formula; system; theory; remark; result
clean Ge(111)-(2×2) adatom reconstruction; "reaction SiHCl3(g) → SiCl3* + H* (dissociative adsorption; SiCl3 goes to the Ge rest atom and H to the Ge adatom) at an adatom and the nearest rest atom (bare Ge and bare Ge), 1.66 nm² cell"; HSE06-D3(BJ)//r2SCAN+rVV10; not checked against measurements; "adsorption energy prior to reaction, negative for binding -0.60 eV; reaction energy from separated reactants to product -0.57 eV; reaction energy for the lowest-energy site found, from separated reactants to product -1.17 eV"
4H-SiC(0001):H, one H atom per outermost Si; reaction Si-H* + SiH3(NiPr2) → Si-SiH3* + HNiPr2 (ligand exchange on a hydrogen-ended surface), 0.98 nm² cell; HSE06-D3(BJ)//r2SCAN+rVV10; "not checked against measurements; on the hexagonally stacked one of this polytype's two terraces"; "adsorption energy prior to reaction (negative values indicate binding) -0.57 eV; reaction energy from separated reactants to separated products 0.10 eV; E(adsorbed products before desorption) − E(separated reactants) -0.33 eV; desorption energy of the gas-phase product 0.43 eV"
otherwise H-covered Si(001)-2×1; reaction GeH3SiH3(g) → GeH2SiH3* + H* (dissociative adsorption) at the two atoms of one dimer (bare Si and bare Si), 2.36 nm² cell; HSE06-D3(BJ)//r2SCAN+rVV10; not checked against measurements; "adsorption energy prior to reaction (negative values indicate binding) -0.67 eV; reaction energy ΔE (separated reactants → product) -2.84 eV"
otherwise uncovered (10-10) surface of InN; "reaction Ga(CH3)3(g) + NH2* → NH(Ga(CH3)2)* + CH4(g) (exchange with a surface group; the two bonds swap partners) at a surface In atom, a neighbouring N bears H, 1.61 nm² cell"; HSE06-D3(BJ)//r2SCAN+rVV10; "not checked against measurements; the surface rearranged as it relaxed"; "adsorption energy prior to reaction, negative for binding -2.11 eV; reaction energy from separated reactants to separated products -1.25 eV; energy of reaction from isolated reactants to adsorbed products, before any product desorbs -1.37 eV; desorption energy of the gaseous product 0.12 eV"
β-Si3N4(0001) at a coverage of 6.0 Cl nm⁻² plus 6.0 NH nm⁻²; etch step Cl2(g) → Cl (near the surface, with no covalent bond to it) + Cl (on the site's own Si), with the surface's Si-Cl parted, which frees Cl, where Cl isn't free, but shares its unpaired electron with Cl, 2.6 Å away (the first reaction of Cl2 near the Si-N back bond (to *N) of (*N)2(*NH)SiCl), 1.50 nm² cell; HSE06-D3(BJ)//r2SCAN+rVV10 with a CCSD(T) cluster correction; not checked against measurements; pre-reaction adsorption energy, negative for a bound state -0.21 eV
α-cristobalite SiO2(101) with 4.9 single silanols per nm²; "reaction O-Ta(NMe2)4* + OH → O-Ta(NMe2)3(OH)* + NMe2 (ligand's substitution by a radical; following O-H* + Ta(NMe2)5 → O-Ta(NMe2)4* + HNMe2; the grafted Ta is bonded to one O of the surface), 1.63 nm² cell"; RPBE//r2SCAN+rVV10; "not checked against measurements; an electron probably moves on adsorption; the surface has already gained unpaired spins"; adsorption energy prior to reaction, negative for binding -2.33 eV
hydroxylated α-Al2O3(0001), with 5.1 terminal OH and 5.1 bridging OH per nm²; reaction O-H* + ZrCl4 → O-ZrCl3* + HCl (first ligand exchange), 1.37 nm² cell; r2SCAN+rVV10; "not checked against measurements; includes a rearrangement of the surface; other bonds change too"; adsorption energy prior to reaction (negative values indicate binding) -1.93 eV
Si0.5Ge0.5(100)-(2×1), with one F on each dimer atom; "etch step F2(g) → F (on a further Ge) + F (on a further Si), with the surface's Si-Ge and Ge-F parted, and Ge-F formed (the first reaction of F2 near the Si-Si back bond of (*Si)SiF3; once the site has reacted with 2 F2), near the site: one Si atom starts bonded to Si at 2.34, Si at 2.36, Si at 2.38, Ge at 2.40 Å, 1.22 nm² cell"; r2SCAN+rVV10; "not checked against measurements; one random arrangement of the alloy"; "pre-reaction adsorption energy, negative for a bound state -0.23 eV; reaction energy relative to the separated reactants -6.11 eV"
clean GaAs(110) surface; "reaction Zn(C2H5)2(g) → ZnC2H5* + C2H5* (dissociative adsorption; ZnC2H5 goes to the As atom and C2H5 to the Ga atom) at two bonded surface atoms (bare Ga and bare As), 1.35 nm² cell"; ωB97M-V//r2SCAN+rVV10; not checked against measurements; "adsorption energy prior to reaction, negative for binding -0.98 eV; reaction energy from separated reactants to product -1.63 eV"
hydroxylated m-ZrO2(-111), OH_br density = 4.5 nm⁻² (br = bridging); "reaction O-Zr(C5H5)(NMe2)2* + O3 → O-Zr(C5H5)(NMe2)(NMeCH2-OOOH)* (oxidant's insertion; following O-H* + ZrCp(NMe2)3 → O-Zr(C5H5)(NMe2)2* + HNMe2; the grafted Zr is bonded to two O of the surface), 1.33 nm² cell"; RPBE//r2SCAN+rVV10; "not checked against measurements; an electron probably moves on adsorption; the surface has already gained unpaired spins"; adsorption energy prior to reaction, negative for binding -0.16 eV
hydroxylated m-HfO2(-111) (2.3 terminal OH nm⁻², 2.3 bridging OH nm⁻²); "reaction O-InMe2* + H2O → O-InMe(OH)* + CH4 (co-reactant's ligand exchange; following O-H* + InMe3 → O-InMe2* + CH4; the grafted In is bonded to one O and one OH of the surface), 1.31 nm² cell"; rev-vdW-DF2//r2SCAN+rVV10; not checked against measurements; "adsorption energy prior to reaction (negative values indicate binding) -1.26 eV; reaction energy from separated reactants to separated products -1.53 eV; E(adsorbed products before desorption) − E(separated reactants) -1.76 eV; desorption energy of the gas-phase product 0.22 eV"
GaF3(01-12) slab at its fivefold-coordinated site; ligand transfer F* + AlH(CH3)2 → H* + AlF(CH3)2, which hands H to a top Ga atom (originally bonded to 5 F), 2.01 nm² cell; ωB97M-V//r2SCAN+rVV10; not checked against measurements; "pre-reaction adsorption energy, negative for a bound state -2.75 eV; reaction energy from the separated reactants to the separated products -0.59 eV; energy of reaction from the isolated reactants to the adsorbed products, without desorption -3.21 eV; product desorption energy 2.62 eV"
β-ZrF4 (100) facet; ligand transfer F* + SOCl2 → Cl* + SOFCl, which hands Cl to a top Zr atom (originally bonded to 6 F), 1.54 nm² cell; ωB97M-V//r2SCAN+rVV10; not checked against measurements; "pre-reaction adsorption energy, negative for a bound state -1.20 eV; reaction energy from the separated reactants to the separated products 0.11 eV; energy of reaction from the isolated reactants to the adsorbed products, without desorption -0.28 eV; product desorption energy 0.40 eV"